DFT results

1. monoclinic Ta2Ag2Se5S in Cm, uniaxial [010] strain of -1%: r2SCAN mean density of states in a window of roughly ±0.2 eV centred on EF 0.036 states/eV per atom, strain energy 0.968 meV per atom, axial stress under uniaxial loading (tensile positive) -1.409 GPa